r2SCAN+rVV10 run on a shorted capacitor of tetragonal (P4mm) KNbO3 (001) between Ni-ended NiAl(001) electrodes, 16 cation planes thick, ending in NbO2 below and KO above, CsCl-type NiAl strained to fit the film, abrupt single-domain model, polarized toward the top interface, planes counted from the interface that the polarization points away from (remark: not checked against measurements) finished: cation–anion polar displacement along the film normal in cation plane 13 = 0.15 Å, cation–anion polar displacement along the film normal in cation plane 14 = 0.08 Å, cation–anion polar displacement along the film normal in cation plane 15 = 0.16 Å, cation–anion polar displacement along the film normal in cation plane 16 = -0.18 Å